At the r²SCAN level, KCd<sub>2</sub>P<sub>3</sub>O<sub>10</sub> [P2<sub>1</sub>/m] shows a ΔE<sub>hull</sub> of 0.0 meV atom⁻¹, a cohesive energy (E<sub>coh</sub>) of 4.84 eV per atom and a ρ<sub>calc</sub> of 4.10 g/cm3. According to HSE06, BiInO<sub>4</sub> [P2/c] has a calculated smallest direct gap of 1.11 eV, a calculated SOC-corrected band gap of 1.15 eV and a calculated direct band gap with SOC of 1.15 eV. At the r²SCAN level, MgSc<sub>4</sub>S<sub>5</sub> [I4/m] shows an atomic volume of 17.7 Å³ per atom. At the r²SCAN level, Sc<sub>2</sub>Pd<sub>3</sub> [Cmcm] shows a shear modulus μ of 28.6 GPa, a Young's modulus of 79.8 GPa, a Poisson's ratio of 0.39, a ρ<sub>calc</sub> of 7.94 g/cm3, a bulk modulus (K) of 126 GPa and a universal anisotropic index of 2.6.